First-principles data

Within r2SCAN, K2Au3 [Immm] (r2SCAN structure, axes a < b < c) is found to have a Fermi velocity averaged over the Fermi surface of 10.2 ×10⁵ m/s.

Within r2SCAN, magnesium palladium phosphide (MgPd<sub>5</sub>P) [P4/mmm] (DFT-r2SCAN optimised crystal structure) is found to have a Fermi velocity averaged over the Fermi surface of 6.58 ×10⁵ m/s.

lutetium platinum silicide (LuPtSi) [Pnma] (geometry optimized at the r²SCAN level, axis convention b < a < c) was studied in r2SCAN, where its Fermi velocity averaged over the Fermi surface equals 6.27 ×10⁵ m/s.

Y3Pd4 [R-3] (r2SCAN structure) was studied in LAK, where its Fermi velocity averaged over the Fermi surface equals 4.48 ×10⁵ m/s.

Within LAK, intermetallic Hf<sub>3</sub>Ni<sub>7</sub> [P-1] (r2SCAN-relaxed structure, a < b < c) is found to have a Fermi velocity averaged over the Fermi surface of 2.22 ×10⁵ m/s.

Within LAK, rock-salt ScAs (DFT-r2SCAN optimised crystal structure) is found to have a Fermi velocity averaged over the Fermi surface of 7.12 ×10⁵ m/s.

Within r2SCAN, calcium aluminum silicide (Ca<sub>3</sub>Al<sub>2</sub>Si<sub>2</sub>) [Immm] (r2SCAN-relaxed structure, a < b < c) is found to have a Fermi velocity averaged over the Fermi surface of 5.29 ×10⁵ m/s.

intermetallic ZrBe<sub>2</sub> [P6/mmm] (DFT-r2SCAN optimised crystal structure) was studied in r2SCAN (remark: the lattice has imaginary phonons at 295 K in one or more functionals), where its Fermi velocity averaged over the Fermi surface equals 4.86 ×10⁵ m/s.